Ag3Ni3Al (R3m), lattice fixed to that of Ag3Cu3Al by DFT (r2SCAN) -> density of states within about 0.2 eV of the Fermi level 0.665 states/eV per atom, spin polarisation near the Fermi level -19.32 %, largest spin moment on one atom 0.594 μB
Sc5GaTe4 (I4/m), P = 0.5 GPa by DFT (r2SCAN) -> density of states within about 0.2 eV of the Fermi level 0.486 states/eV per atom
B19 MoRh, +2% (100) biaxial strain by WC -> density of states within about 0.2 eV of the Fermi level 0.866 states/eV per atom, mean Fermi velocity 4.548 10⁵ m/s
BaMgCu5P2 (P4/mmm) by optPBE-vdW (remark: doubtful) -> density of states within about 0.2 eV of the Fermi level 0.241 states/eV per atom